Calculated properties

- clean Si(001)-2×1, reaction Si3H8(g) → Si3H7* + H* (dissociative adsorption) at the two atoms of one dimer (bare Si and bare Si), 2.36 nm² cell: rev-vdW-DF2//r2SCAN+rVV10 (remark: r2SCAN+rVV10 missed its lab check on barriers; a lower path may exist) E<sub>a</sub> from the adsorbed state 0.29 eV, apparent activation energy (TS relative to the separated reactants) -0.49 eV, activation energy for the back reaction 1.96 eV, effective energy barrier (largest climb from any state to any later state on the path) 0.29 eV
- (101) surface of α-cristobalite SiO<sub>2</sub> bearing 2.4 trimethylsiloxy and 2.4 OH groups per nm², etch step (*O)Si(CH3)3 + HCl(g) + H2O(g) → (*O)SiCl(CH3)2 + CH4(g) + H2O(g) (HCl replacing CH3, with H2O as the proton's relay), 1.63 nm² cell: ωB97M-V//r2SCAN+rVV10 (remark: r2SCAN+rVV10 missed its lab check on barriers; a higher saddle may lie on the way) E<sub>a</sub> from the adsorbed state 2.43 eV, energy of the transition state relative to the isolated reactants 1.30 eV, barrier for the reverse step, starting from the adsorbed products 3.05 eV